First-principles data

Compound	Symmetry	Case	Method	Result
TaMo2O6	P4_2/mnm	-	r²SCAN	shear modulus of elasticity 96 GPa; elastic modulus 253 GPa
BeB2O4	I-4	(121) slab	r²SCAN	γ_surf 1.29 J m⁻²
Be(BH4)F	Cmc2_1	-	r²SCAN+rVV10	crystal density 1.10 g cm⁻³; decomposition energy (negative if stable) 33 meV/atom; cohesive energy Ec 3.73 eV per atom
AcCuAs2	P2_1/m	-	r²SCAN+rVV10	net magnetization 0.00 μB/atom